With rev-vdW-DF2, we obtain for the band of the O-H stretch of weakly hydrogen-bonded OH bonded to Hf and Si (mixed with the O-H stretch of hydrogen-bonded OH bonded to Si; one mode per cell) at the reacting site after the step O-HfCl3* + HCOOH → O-HfCl2(O2CH)* + HCl (earlier: HfCl4 binds at O-H and loses Cl as HCl) on SiO2(101) (α-cristobalite, 4.9 single silanols/nm²) (simulation cell of 1.6 nm²) (remark: such values missed their lab check in r2SCAN+rVV10; the product may have lower forms) a wave number (harmonic) of 3468 cm^-1.